DFT results

DFT (PBE) gives the neutral point defect V_Ta in ferroelectric LiTaO3 (#161) (40-atom cell) a M_tot per cell of 5 Bohr magnetons and a maximum local spin moment of 1.004 Bohr magnetons.